Simulation summary

MnFeCo₂Ni₄ (space group Pmm2, orthorhombic) (+2.25% biaxial strain in the (001) plane) was studied in MEAM (force field), where its strain energy per atom equals 8.267 meV per atom and its avg. in-plane stress (+ = tension) equals 5.045 GPa.
Within GGA-PBE, clinoenstatite (MgSiO3) (space group P21/c) (+3.38% shear strain between [010] and [001]) is found to have a strain energy per atom of 2.840 meV per atom and a shear stress τ of 2.490 GPa.
Within PBE+D3, Ge₄S₇Se (space group P3m1, trigonal) (+2% biaxial strain in the (0001) plane) is found to have a strain energy per atom of 7.523 meV per atom and an avg. in-plane stress (+ = tension) of 2.974 GPa.
MgZnSiO₄ (space group I2₁2₁2₁, orthorhombic) (+1.5% shear strain between [010] and [100]) was studied in rigid-ion Morse (force field), where its strain energy per atom equals 0.547 meV per atom and its shear stress τ equals 1.012 GPa.
Within CHGNet 0.3.0 (machine-learned potential), HfZr₂N₃ (space group P3̄m1, trigonal) (+2.25% uniaxial strain along [0001]) is found to have a strain energy per atom of 2.197 meV per atom and a uniaxial stress (+ tensile, − compressive) of 2.495 GPa.
Within GGA-PBEsol, InGa₂AlO₆ (space group R3, rhombohedral) (-3% uniaxial strain along [0001]) is found to have a strain energy per atom of 7.841 meV per atom and a uniaxial stress (+ tensile, − compressive) of -7.953 GPa.
Within LAK, TiSiC₂ (space group P6₃mc, hexagonal) (+3% uniaxial strain along [0001], other dimensions held) is found to have a strain energy per atom of 12.13 meV per atom and a uniaxial stress (+ tensile, − compressive) of 10.50 GPa.
Al3GaSb4 (space group P-43m) (-1% biaxial strain in the (001) plane) was studied in PET-OMAD-S (machine-learned potential), where its strain energy per atom equals 1.348 meV per atom and its avg. in-plane stress (+ = tension) equals -0.770 GPa.